{"compound": "CuIn3N2S2", "space_group": "P-4m2", "method": "SevenNet-l3i5 (machine-learned potential)", "remark": "without LO-TO splitting", "highest zone-center phonon [cm⁻¹]": 495}
{"compound": "SnPbGe2Si8", "space_group": "P1", "method": "r2SCAN meta-GGA", "remark": "without LO-TO splitting", "highest zone-center phonon [cm⁻¹]": 502}
{"compound": "YbNi4Cd", "space_group": "F-43m", "method": "SevenNet-0 (machine-learned potential)", "remark": "without LO-TO splitting", "highest zone-center phonon [cm⁻¹]": 265}
{"compound": "B2 VRu", "space_group": "Pm-3m", "system": "-1.5% (110) biaxial strain", "method": "DFT (PBEsol)", "remark": "without LO-TO splitting", "highest zone-center phonon [cm⁻¹]": 113}